Calculated properties

Neutral antisite rhodium on the tin sublattice (Rh_Sn) in RhPtPdSn (space group Pmmm, #47) (32 atoms per supercell, pure elements as reference) was studied in HSE06 (remark: doubtful: it includes the strain energy of another functional's geometry), where its E_form equals 2.99 eV.
Neutral antisite cobalt on the silver sublattice (Co_Ag) in Co2AgAl2 (space group R3m, #160) (35 atoms per supercell, pure elements as reference) was studied in r2SCAN, where its E_form equals -0.02 eV.
A neutral Mg interstitial in Mg6GaO8 (space group Fm-3m) (30-atom cell, from the pure elements) was studied in HSE06 (remark: doubtful: it includes the strain energy of another functional's geometry), where its E_form equals -9.83 eV.
Neutral antisite ruthenium on the lithium sublattice (Ru_Li) in LiSr2RuO6 (space group Fm-3m, #225) (40 atoms per supercell, pure elements as reference) was studied in r2SCAN, where its E_form equals 0.36 eV.
Within PBEsol, a neutral missing nickel atom (v_Ni) (next to 2 Fe, 8 Ni and 2 Pt) in MnFePt2Ni12 (space group P4/mmm, #123) (32 atoms per supercell, pure elements as reference) is found to have an E_form of 1.66 eV.
Within PBEsol, a neutral missing oxygen atom (v_O) (site 1 of 2) in CaBi2O6 (space group P42/mnm, #136) (36 atoms per supercell, pure elements as reference) is found to have an E_form of 1.16 eV.
Within HSE06, a neutral Ag vacancy (site 1 of 2) in AgSbTe2 (space group P-3m1) (36-atom cell, from the pure elements) (remark: doubtful: it includes the strain energy of another functional's geometry) is found to have an E_form of 0.67 eV.
Neutral antisite tantalum on the tungsten sublattice (Ta_W) in Ta3W2N5 (space group P-6m2, #187) (40 atoms per supercell, pure elements as reference) was studied in HSE06 (remark: doubtful: it includes the strain energy of another functional's geometry), where its E_form equals -3.03 eV.
A neutral missing silicon atom (v_Si) in YbPd2Si2 (space group I4/mmm, #139) (25 atoms per supercell, pure elements as reference) was studied in revTPSS (remark: doubtful: it includes the strain energy of another functional's geometry), where its E_form equals 2.26 eV.
Within PET-OMAD-S (machine-learned potential), a neutral boron interstitial (B_i) in Nb4Ir3Rh (space group Pmmm, #47) (32 atoms per supercell, pure elements as reference) is found to have an E_form of 0.09 eV.
Within r2SCAN, a neutral missing palladium atom (v_Pd) in PtPdSi2 (space group P21/m, #11) (32 atoms per supercell, pure elements as reference) is found to have an E_form of 1.73 eV.
A neutral missing sulfur atom (v_S) (next to 2 O) in K2S2O5 (space group P21/m, #11) (36 atoms per supercell, pure elements as reference) was studied in PBEsol, where its E_form equals 3.16 eV.